DFT results

[r2SCAN] Ge2Sn4Se5Te in P3m1: volume per atom = 27.2 Å³ per atom
[HSE06] GdCoPbSi2 in Aem2, at 5 GPa: net magnetization = 1.40 μB per atom
[PBEsol] Cd2ZnWO6 in P2_1/c: direction-averaged hole mass m_h (harmonic mean) = 0.684 m_0
[PBEsol] Ag3Sn2 in C2/m: density of states N(E) averaged over approximately E_F ± 0.2 eV = 0.329 states/eV per atom